When an ordered monolayer of the sulfonic acid C18H38O3S (R-SO3H → RSO3* + ½ H2, R = octadecyl) on bare Ru(0001) substrate (molecular coverage 4.54 nm⁻², 2 per periodic cell) is calculated with r2SCAN+rVV10 on rev-vdW-DF2 geometries (remark: not checked against measurements), the per-molecule reaction energy ΔE_r (from the uncoated surface and gaseous reactant, ΔE_r < 0 favorable) is -3.66 eV and the φ (uncoated substrate) is 5.16 eV.